First-principles data

At the transition-state theory on optB88-vdW//r²SCAN+rVV10 level, the reaction Hf(NMe2)4 → C8H23HfN4* + H* (by C-H scission; Hf(NMe2)4 = tetrakis(dimethylamido)hafnium) at a full inhibitor layer of (dimethylamino)trimethylsilane (bound by SiMe3(NMe2) → SiC5H14N* + ½ H2; 2.0 per nm²) on clean Mo(110) surface (lateral cell area 1.54 nm², under 10 Pa of gas) (remark: not checked against measurements; an unconfirmed saddle; assumes that the H is carried off; the inhibitors move aside, over an unknown barrier; with estimated vibrations) shows a log10 of the site-normalized net reaction rate in s⁻¹ at 150 °C, with competing channels neglected of -8.9, a log10 of the site-normalized net reaction rate in s⁻¹ at 250 °C, with competing channels neglected of -8.4 and a log10 of the site-normalized net reaction rate in s⁻¹ at 350 °C, with competing channels neglected of -8.0.
According to transition-state theory on r²SCAN+rVV10, the reaction BuSH → SBu* + H* (by S-H scission; BuSH = butanethiol) on clean Ru(10-10) surface (lateral cell area 0.92 nm², under 10 Pa of gas) (remark: this method missed its lab check on sticking probabilities; an upper limit; no saddle was found; r2SCAN+rVV10's magnetism here may be an artefact) has a log10 of the site-normalized net reaction rate in s⁻¹ at 150 °C, with competing channels neglected of 4.4, a log10 of the site-normalized net reaction rate in s⁻¹ at 250 °C, with competing channels neglected of 4.4, a log10 of the site-normalized net reaction rate in s⁻¹ at 350 °C, with competing channels neglected of 4.3 and a log10 of the site-normalized net reaction rate in s⁻¹ at 450 °C, with competing channels neglected of 4.3.
At the transition-state theory on optB88-vdW//r²SCAN+rVV10 level, the reaction [C4H7O2]* + Mo(CO)6 → [C4H7O2]Mo(CO)5* + CO at a full inhibitor layer of butanoic acid (bound by nPrCOOH + OH* → C4H7O2* + H2O; 3.4 per nm²), less one molecule per cell, on amorphous SiO2 with 4.1 OH per nm² (1.45 nm² cell, gas at 10 Pa) (remark: not checked against measurements; a higher saddle may lie on the way; an unconfirmed saddle; one patch of a glass that a learned potential made; the slab has a lower form; with estimated vibrations) shows a log10 of the site-normalized net reaction rate in s⁻¹ at 150 °C, with competing channels neglected of -4.1, a log10 of the site-normalized net reaction rate in s⁻¹ at 250 °C, with competing channels neglected of -3.3 and a log10 of the site-normalized net reaction rate in s⁻¹ at 350 °C, with competing channels neglected of -2.6.
According to transition-state theory on r²SCAN+rVV10, the reaction [C2H2N3]* + Hf(NMe2)4 → NMe2* + [C2H2N3]Hf(NMe2)3* (Hf(NMe2)4 = tetrakis(dimethylamido)hafnium) at a full inhibitor layer of 1,2,4-triazole (bound by triazole + OH* → C2H2N3* + H2O; 4.2 per nm²), less one molecule per cell, on a-HfO2 (6.7 OH/nm²) (lateral cell area 1.19 nm², under 10 Pa of gas) (remark: not checked against measurements; from a constrained structure, not a true saddle; one patch of a glass that a learned potential made; the product can fall back, so it assumes a further step that takes 1 s; with estimated vibrations) has a log10 of the site-normalized net reaction rate in s⁻¹ at 150 °C, with competing channels neglected of -10.6, a log10 of the site-normalized net reaction rate in s⁻¹ at 250 °C, with competing channels neglected of -12.5 and a log10 of the site-normalized net reaction rate in s⁻¹ at 350 °C, with competing channels neglected of -13.8.
At the transition-state theory on r²SCAN+rVV10 level, the reaction O-H* + HfCl4 → O-HfCl3* + HCl at a full inhibitor layer of acetylacetone (enol) (bound by Hacac + OH* → C5H7O2* + H2O; 2.5 per nm²) on disordered RuO2 layer on Ru(0001), with 3.8 OH per nm² (a model of ruthenium's native oxide) (lateral cell area 1.57 nm², under 10 Pa of gas) (remark: not checked against measurements; from a constrained structure, not a true saddle; one patch of a glass that a learned potential made; the true top may be higher; with estimated vibrations) shows a log10 of the site-normalized net reaction rate in s⁻¹ at 150 °C, with competing channels neglected of 4.0, a log10 of the site-normalized net reaction rate in s⁻¹ at 250 °C, with competing channels neglected of 4.1 and a log10 of the site-normalized net reaction rate in s⁻¹ at 350 °C, with competing channels neglected of 4.1.
At the transition-state theory on r²SCAN+rVV10 level, the reaction phenol → OPh* + H* (by O-H scission) on clean W(110) surface (lateral cell area 1.13 nm², under 10 Pa of gas) (remark: this method missed its lab check on sticking probabilities) shows a log10 of the site-normalized net reaction rate in s⁻¹ at 150 °C, with competing channels neglected of 4.4, a log10 of the site-normalized net reaction rate in s⁻¹ at 250 °C, with competing channels neglected of 4.4, a log10 of the site-normalized net reaction rate in s⁻¹ at 350 °C, with competing channels neglected of 4.3 and a log10 of the site-normalized net reaction rate in s⁻¹ at 450 °C, with competing channels neglected of 4.3.
At the transition-state theory on ωB97M-V//r²SCAN+rVV10 level, the reaction [C5H7O2]* + Hf(MeCp)2Me2 → Me* + [C5H7O2]Hf(MeCp)2Me (Hf(MeCp)2Me2 = dimethylbis(methylcyclopentadienyl)hafnium) at a full inhibitor layer of acetylacetone (enol) (bound by Hacac + NH2* → C5H7O2* + NH3; 3.4 per nm²) on amorphous Si3N4 with 4.3 NH2 and 4.3 NH per nm² (1.16 nm² cell, gas at 10 Pa) (remark: not checked against measurements; from a constrained structure, not a true saddle; its edge-sharing tetrahedra may be unusually reactive; one patch of a glass that a learned potential made; the final products' energy is unknown; the slab has a lower form; with estimated vibrations) shows a log10 of the site-normalized net reaction rate in s⁻¹ at 150 °C, with competing channels neglected of -44.6, a log10 of the site-normalized net reaction rate in s⁻¹ at 250 °C, with competing channels neglected of -36.7 and a log10 of the site-normalized net reaction rate in s⁻¹ at 350 °C, with competing channels neglected of -31.3.
At the transition-state theory on optB88-vdW//r²SCAN+rVV10 level, the reaction MoCl5 → MoCl4* + Cl* at a full inhibitor layer of butylphosphonic acid (bound by BuPO3H2 → PC4H10O3* + ½ H2; 5.6 per nm²) on clean (100) surface of TiN (lateral cell area 1.78 nm², under 10 Pa of gas) (remark: not checked against measurements; a surface atom is drawn up, over an unknown barrier; from a constrained structure, not a true saddle; the adsorbed precursor is ionized, so this holds only at about one per cell; the final products' energy is unknown; with estimated vibrations) shows a log10 of the site-normalized net reaction rate in s⁻¹ at 250 °C, with competing channels neglected of -50.1, a log10 of the site-normalized net reaction rate in s⁻¹ at 400 °C, with competing channels neglected of -39.4 and a log10 of the site-normalized net reaction rate in s⁻¹ at 550 °C, with competing channels neglected of -32.6.